At the r²SCAN level, ordered CoSn0.5Ge0.5 in P21/c shows an elastic constant (C46) of -1.4 GPa.

At the r²SCAN level, MnFeRu4Ga2 in P4/mmm shows an elastic constant (C11) of 422 GPa, an elastic constant (C12) of 99.5 GPa, an elastic constant (C13) of 172 GPa, an elastic constant (C33) of 347 GPa, an elastic constant (C44) of 157 GPa and an elastic constant (C66) of 88.1 GPa.

According to r²SCAN, SnWO4 in Pnna has an elastic constant (C44) of 66.2 GPa, an elastic constant (C55) of 30.6 GPa and an elastic constant (C66) of 30.0 GPa.

At the r²SCAN level, Mg14NbCu in P-6m2 shows an elastic constant (C11) of 73.9 GPa, an elastic constant (C12) of 35.5 GPa, an elastic constant (C13) of 18.1 GPa, an elastic constant (C33) of 107 GPa and an elastic constant (C44) of 26.1 GPa.